Calculated properties

aluminum (110) surface, bare before adsorption, with 6.7 × 10¹⁴ N atoms/cm² adsorbed, simulation cell with a 0.90 nm² cross-section parallel to the surface | r2SCAN+rVV10 (remark: a rebuilt layer, which a real surface needn't reach; from a provisional projection) | mean nitrogen–aluminum ICOHP for added nitrogen that is 4-fold coordinated by aluminum and sits over 0.6 Å below at least one of those atoms: -5.22 eV | average ICOBI-derived bond order between added N and its bonded Al neighbors (4 in all, at least one more than 0.6 Å above it): 0.57